r2SCAN-D4//ωB97X-D3(BJ) run on the gas-phase dissociative electron attachment e⁻ + Mo(EtCp)2H2 → Mo(EtCp)H2⁻ + EtCp (remark: not checked against measurements; the double hybrid and the other functionals disagree; a ground state's spin is unsure) finished: thermochemical reaction threshold ΔE(0 K) = 3.65 eV
LAK on r2SCAN geometries run on amorphous In-Ga-Zn oxide (In:Ga:Zn = 3:1:2), O atom (bonded to 2 In and 1 Ga; 2.76 Å from the defect) at interstitial H (charge -1; as H on metal; nearest metals Zn at 1.7 Å, Zn at 1.7 Å, In at 3.0 Å, In at 3.2 Å and Ga at 3.3 Å) (remark: such values missed their lab check; a learned potential made the glass; the structure isn't a minimum in HSE06; usually not the lowest form at this charge; includes a lasting rearrangement of the glass) finished: ¹⁷O quadrupolar coupling constant C_Q = 6.17 MHz
ωB97M-V//ωB97X-D3(BJ) run on protolytic elimination of CH3CHCH2 from Co(CH2CHCH2)(CO)3 + HCl to form CoCl(CO)3 in the gas phase (remark: this method missed its lab check on activation energies; part of the path wasn't followed, so the barrier may be higher) finished: H(TS) − H(separated reactants) at 298 K on the singlet (S = 0) surface = 70.8 kJ mol⁻¹
DFT (PBEsol) run on BaCu6As2 in P4/mmm, #123, r²SCAN geometry finished: ρλ along the a axis at constant λ = 13.4 ×10⁻¹⁶ Ω m², c-axis ρ₀λ figure of merit in the constant-mean-free-path approximation = 24.8 ×10⁻¹⁶ Ω m², ρλ product (constant mean free path, from the direction-averaged conductivity) = 15.9 ×10⁻¹⁶ Ω m²
PBEsol on HSE06 geometries run on alpha-quartz silicon dioxide, N_O–P_Si complex, charge -1, spin 1/2, about C1 symmetry, nucleus: P with 1 N at 1.56 Å and 3 O at 1.65 to 1.79 Å, part of the defect and with the most spin (remark: this charge is never the stable one) finished: spin-up minus spin-down electron count in the atom's Voronoi cell = 0.451 electrons
DFT (r2SCAN) run on Ti at the Cu/TaN coincidence phase boundary, (111) plane of Cu against the Ta-terminated (0001) plane of WC-type TaN, A = 0.66 nm² per solute, coincidence lattice of 4:3 surface meshes, azimuthal rotation 30°, TaN strained by -0.6% and -0.6% (remark: not checked against measurements; an idealized interface, with no sites tried inside the TaN; the host has moments that may be an artifact; the conductor would break within itself first) finished: E_seg^FS, solute from a bulk substitutional site in Cu to the TaN fracture surface (negative = binding) = -0.38 eV
r2SCAN+rVV10 run on clean α-Al2O3(0001) slab, surface O atom (bonded to N of the adsorbate; 2.3 Å above the adsorbate-free surface's top heavy atom) beside reacted NF3 (split into NO (with O from the slab, with no bond to the surface) and 3 × F (on Al)), adsorbed at an areal density of 0.73/nm² (remark: other products may be lower) finished: r(O_surf–N_ads) = 1.09 angstrom
r2SCAN+rVV10 run on lone Sc atom on a substrate-free pristine 1T-PtSe2 single layer, at the top of the penetration barrier (remark: the spin state depends on the k-mesh) finished: local magnetic moment on the Sc atom from Hirshfeld partitioning = 0.04 μB, total spin magnetic moment = 1 μB
r2SCAN+rVV10//rev-vdW-DF2 run on surface reaction CHNH2(ads) → CHNH(ads) + H(ads) on the Mo/N-terminated (001) plane of β-Mo2N (remark: not checked against measurements) finished: reaction energy relative to isolated adsorbed species, without coadsorbate interactions = -0.59 eV
r2SCAN+rVV10 on rescaled rev-vdW-DF2 geometries run on substitutional W at a site 1.9 Å below the Pd(100) surface (remark: the same calculation in rev-vdW-DF2 missed its lab check on pure metals) finished: substitutional formation energy E_form (W supplied by solid tungsten, Pd removed to solid palladium) = -1.57 eV, segregation energy ΔE_seg referenced to a like site 3.9 Å beneath the surface (negative values favour this site) = -0.15 eV
r2SCAN ΔSCF on HSE06 geometries run on monoclinic-phase (001) HfO2 on top of a-SiO2, O atom (bonded to 3 Hf at 2.04 to 2.13 Å; 2.6 Å from the defect's centre; 4.5 Å into the monoclinic HfO2 from the interface) at interstitial H (charge -1; 4.5 Å into the monoclinic HfO2 from the interface) in a stack (remark: atoms' shifts narrowly missed their lab check; one small model of the interface) finished: O 1s core-level shift relative to the same atom in the defect-free structure = -0.24 eV
r2SCAN+rVV10//rev-vdW-DF2 run on Mo(CH3C(CH2)(CH3)N)((CH3)3CN) adsorbed on Si-terminated tetragonal MoSi2(112) (remark: the same calculation in rev-vdW-DF2 missed its lab check) finished: formation energy relative to Mo(s), CH4(g), NH3(g) and H2(g) = 4.70 eV
r2SCAN ΔSCF run on amorphous multicomponent oxide with In, Ga and Zn cations in a mole ratio of 2:1:1, In atom (neighbours O at 2.04, 2.11, 2.13, 2.16, 2.17 and 2.54 Å; nearest metal Zn at 3.16 Å; 3.64 Å from the defect) at an O vacancy (charge +2; the missing O was bonded to 1 In and 2 Ga; nearest metals Ga at 2.3 Å, In at 2.5 Å, Ga at 2.6 Å, In at 3.1 Å and In at 3.6 Å) (remark: not checked against measurements; a learned potential made the glass; without the cell's charged background, about 0.2 eV higher per unit of positive charge) finished: In 3d XPS binding energy shift vs. the mean over In atoms in the defect-free film = -0.77 eV
rev-vdW-DF2 run on bilayer van der Waals heterostructure of PtS2 on GaS with parallel AbbA BcA stacking, site letters run upward, cations lowercase and anions uppercase, layers constrained to equal in-plane lattice constants (remark: not checked against measurements) finished: absolute VBM position (referenced to the vacuum above) = -6.244 eV, E_C − E_vac,top = -4.812 eV
rev-vdW-DF2 run on reaction Mo(N(CH3)2)2* → Mo(CH3NCH2)(N(CH3)2)* + H* on Mo(110) finished: carbon-hydrogen distance in the activated complex (bond being broken) = 1.37 angstrom, rigid-slab imaginary frequency at the first-order saddle point, given as a positive number = 934 1/cm, Bader charge on the adsorbate in the transition state (net) = -0.85 e, ΔE_ZPE‡ for the forward reaction = -0.19 eV
scalar-relativistic r2SCAN run on an isolated pair of neutral Fe and As atoms, lowest electronic state found, relative to the separate atoms (remark: not checked against measurements) finished: interaction energy ΔE_int at 0.25 Å = 8972.4 eV, interaction energy ΔE_int at 0.3 Å = 5854.7 eV, interaction energy ΔE_int at 0.35 Å = 4011.7 eV, interaction energy ΔE_int at 0.4 Å = 2705.5 eV, interaction energy ΔE_int at 0.45 Å = 1877.6 eV, interaction energy ΔE_int at 0.5 Å = 1346.3 eV